Computed values

We ran LAK on r2SCAN geometries on a Zn atom (bonded to 4 O; 3.62 Å from the defect) at interstitial H (charge -1; as H on metal; nearest metals In at 1.9 Å, In at 2.0 Å, Zn at 2.2 Å, Ga at 3.2 Å and Zn at 3.3 Å) in a-InGaZnO$_4$ at a low density of 5.53 g/cm³ (remark: such values missed their lab check; a learned potential made the glass; usually not the lowest form at this charge) and found that its ⁶⁷Zn C_Q is 29.5 MHz. We ran r2SCAN+rVV10 on the reaction H(surface) + HBr(g) → Br(surface) + H2(g) on (2×1)-reconstructed Si(100) with one H on every dimer atom after H→Br exchange of 3.4 per nm² (surface unit cell of 1.18 nm²) (remark: this method missed its lab check on metals) and found that its mean reaction energy between zero coverage and this coverage is -0.91 eV and its avg. reaction energy, initial coverage 1.7 nm⁻², final coverage as stated is -0.91 eV. We ran scalar-relativistic r2SCAN on an isolated pair of neutral Mg and Ta atoms (lowest electronic state found, relative to the separate atoms) (remark: not checked against measurements; lacks spin-orbit coupling, which matters here) and found that its V(r = 0.9 Å) is 161.5 eV, its V(r = 1 Å) is 107.1 eV, its V(r = 1.1 Å) is 70.87 eV, its V(r = 1.2 Å) is 47.07 eV, its V(r = 1.3 Å) is 31.74 eV and its V(r = 1.4 Å) is 21.65 eV. We ran ωB97M-V//PBE0-D3(BJ) on gaseous MoOCl4 (N$_2$ bath gas at 100 Pa, reactant at 10 Pa) (remark: not checked against measurements) and found that its log10 of the equilibrium fraction of formula units present as monomers at 100 °C is 0.0, its log10 of the equilibrium fraction of formula units present as monomers at 200 °C is 0.0, its log10 of the equilibrium fraction of formula units present as monomers at 300 °C is 0.0 and its log10 of the equilibrium fraction of formula units present as monomers at 400 °C is 0.0. We ran rev-vdW-DF2 on the band of the umbrella of CH3 bonded to C (2 modes per cell) at the reacting site after the step O-H* + Hf(MeCp)2Me(OMe) → O-Hf(MeCp)2(OMe)* + CH4 on α-cristobalite SiO$_2$(101) surface with 4.9 single silanol groups per nm² (1.6 nm² supercell) (remark: not checked against measurements; the product may have lower forms) and found that its absolute IR intensity A per cell (E-field perpendicular to the surface) is 1.4 km/mol. We ran transition-state theory on HSE06-D3(BJ)//r2SCAN+rVV10 on RuO4 adsorbed on amorphous WO3 with 4.1 OH per nm² (a model of tungsten's native oxide) (1.46 nm² cell) (remark: not checked against measurements; one patch of a glass that a learned potential made) and found that its Arrhenius desorption activation energy of the intact molecule at 250 °C is 0.46 eV, its log10 of the rate coefficient for molecular desorption in s⁻¹ at 150 °C is 10.1, its log10 of the rate coefficient for molecular desorption in s⁻¹ at 250 °C is 11.2, its log10 of the rate coefficient for molecular desorption in s⁻¹ at 350 °C is 11.9 and its log10 of the rate coefficient for molecular desorption in s⁻¹ at 450 °C is 12.4. When Cl on Si's site in HfSi2 (Cmcm) (the 4c Si site whose nearest neighbor is Si at 2.58 Å) is calculated with RPBE (remark: not checked against measurements), the formation energy relative to the most stable Cl site in the extreme Hf-rich limit, where a native defect has zero formation energy is 0.00 eV, the formation energy relative to the most stable Cl site in the extreme Si-rich limit, where a native defect has zero formation energy is 0.00 eV and the formation energy relative to the most stable Cl site, at the midpoint of the chemical potential range is 0.00 eV. We ran r2SCAN on HSE06 geometries on a copper substitutional on hafnium in baddeleyite-type HfO$_2$ (charge -1, spin 1, about C1 symmetry, nucleus: Hf with 7 O at 2.03 to 2.26 Å, 3.79 Å from the atom with the most spin) (remark: hardly checked against measurements for such a metal; the ground state is unsure; the isotropic part lacks core polarization) and found that its Hf-177 isotropic HFCC is 13.7 MHz and its axial part (A∥ − A$_{iso}$)/2 of the ¹⁷⁷Hf hyperfine tensor is 1.32 MHz. When a free-standing (101) film of 6 cation layers cut from rutile (P42/mnm) SnO2 (with 1 × (3 O replaced by 2 N) on each face per 27 Å² cell) is calculated with one-shot HSE06 on r2SCAN+rVV10 orbitals and geometries (remark: this method missed its lab check; the k-mesh can miss a band edge), the ionization energy from the bulk VBM averaged over both surfaces is 8.02 eV. When the gas-phase reaction W(CO)5(py) → W(CO)4(py) + CO (py: pyridine) is calculated with a collision-limit estimate on ωB97M-V//PBE0-D3(BJ) (remark: not checked against measurements), the log10 of the upper limit to the high-pressure-limit rate constant (s⁻¹) at 200 °C is 0.2, the log10 of the upper limit to the high-pressure-limit rate constant (s⁻¹) at 300 °C is 3.4 and the log10 of the upper limit to the high-pressure-limit rate constant (s⁻¹) at 400 °C is 5.6. When a titanium interstitial defect in GaN (charge +1, spin 3/2, about C3v symmetry, nucleus: N with 4 Ga at 1.96 to 2.03 Å and 1 Ti at 2.38 Å, 2.38 Å from the atom with the most spin, mean of 3 alike) is calculated with HSE06 hybrid DFT (remark: the ground state is unsure), the net p-electron spin within the atom's projector augmented-wave sphere is 0.012 electrons. When the gas-phase reaction MoO2Br2 + SiH(OSiH3)3 → MoH(O)(OSi(OSiH3)3)Br2 (second reactant: a molecular model of a hydride; surface modeled: silica) is calculated with PBE0-D3(BJ)//ωB97X-D3(BJ) (remark: not checked against measurements), the enthalpic barrier at 298 K from infinitely separated reactants along the singlet reaction path is 51.8 kJ mol⁻¹.